At the optB88-vdW level, Sb substituting for W in W (Im-3m) (1 in 32) (remark: doubtful: it includes the strain energy of another functional's geometry) shows a substitution energy of 2.5 eV.